DFT results

substitutional nitrogen impurity (N_O) in low-density (5.24 g cm⁻³) amorphous InGaZnO₄, O site, original bond lengths 1.83 Å (Ga), 1.98 Å (Zn), 2.05 Å (In) by HSE06 (remark: a learned potential made the glass; not checked against measurements, and a related check on crystals missed; the RPA puts such levels lower in energy; one site in one model) → transition level below conduction band (+1/-1) 1.42 eV
N_O in amorphous In-Ga oxide (In:Ga = 1:2), at an O site with original bond lengths of 1.93, 1.95 and 1.97 Å (Ga–O) and 2.15 Å (In–O) by HSE06 (remark: a learned potential made the glass; not checked against measurements, and a related check on crystals missed; a single hole may be bound too weakly; one site in one model; may include the glass's own relaxation; includes a lasting rearrangement of the glass) → transition level below conduction band (+1/0) 0.82 eV, transition level below conduction band (0/-1) 0.68 eV, transition level above valence band (+1/0) 2.14 eV, transition level above valence band (0/-1) 2.28 eV